Calculated properties

Formula	Symmetry	Functional	Result
Nb<sub>4</sub>SnB<sub>2</sub>P	P-6m2, no. 187	r2SCAN meta-GGA	nearest-neighbour bond length d(Nb–B) 2.26 Å; nearest-neighbour bond length d(Nb–P) 2.56 Å; nearest-neighbour bond length d(Nb–Sn) 2.96 Å
Cu3BSe4	I-42m	r2SCAN meta-GGA	nearest-neighbour bond length d(B–Se) 2.07 Å; nearest-neighbour bond length d(Cu–Se) 2.37 Å
C<sub>22</sub>H<sub>4</sub>F<sub>10</sub>N<sub>4</sub>O<sub>2</sub>	P-1, no. 2	r²SCAN+rVV10	nearest-neighbour bond length d(C–H) 1.08 Å; nearest-neighbour bond length d(C–N) 1.30 Å; nearest-neighbour bond length d(C–F) 1.32 Å; nearest-neighbour bond length d(C–O) 1.36 Å; NN C–C separation 1.38 Å
La3MnSe6	Cmc21	r²SCAN+rVV10	nearest-neighbour bond length d(Mn–Se) 2.44 Å; nearest-neighbour bond length d(La–Se) 2.93 Å
Ba2AlSbTe5	Pnma	r²SCAN+rVV10	nearest-neighbour bond length d(Al–Te) 2.57 Å; nearest-neighbour bond length d(Sb–Te) 2.80 Å; nearest-neighbour bond length d(Ba–Te) 3.59 Å
CoGaCrO<sub>4</sub>	P4<sub>1</sub>22, no. 91	r²SCAN+U	nearest-neighbour bond length d(Co–O) 1.99 Å; nearest-neighbour bond length d(Ga–O) 1.99 Å; nearest-neighbour bond length d(Cr–O) 2.00 Å
Bi<sub>5</sub>O<sub>7</sub>(NO<sub>3</sub>)	P2<sub>1</sub>/c, no. 14	r2SCAN meta-GGA	nearest-neighbour bond length d(N–O) 1.24 Å; nearest-neighbour bond length d(Bi–O) 2.06 Å
Li2Ca3N6	Pmma	r2SCAN meta-GGA	NN N–N separation 1.30 Å; nearest-neighbour bond length d(Li–N) 2.23 Å; nearest-neighbour bond length d(Ca–N) 2.40 Å